LAK on r²SCAN geometries predicts that an O atom (bonded to 1 Ga and 2 Zn; 3.62 Å from the defect) at interstitial H (charge -1; as H on metal; nearest metals Zn at 1.6 Å, In at 2.5 Å, Zn at 2.7 Å, Zn at 3.0 Å and In at 3.1 Å) in a-InGaZnO4 (low density, 4.75 g/cc) (remark: such values missed their lab check; a learned potential made the glass; usually not the lowest form at this charge; includes a lasting rearrangement of the glass) has a quadrupole coupling C_Q of ¹⁷O of 3.61 MHz.